Formula; System; Functional; Remark; Reaction energy at infinite separation of the adsorbed species [eV]
the reaction Ru(EtCp)(dmpd)* + H* → Ru(EtCp)* + Hdmpd* on Ru(10-15); Hdmpd: 2,4-dimethyl-1,3-pentadiene, dmpd: 2,4-dimethylpentadienyl; rev-vdW-DF2; this method puts whole depositions too far uphill; -1.85
loss of one H atom from adsorbed CHNH to the Mo(110) surface, leaving HCN* and H*; -; optB88-vdW//rev-vdW-DF2; not checked against measurements; -0.66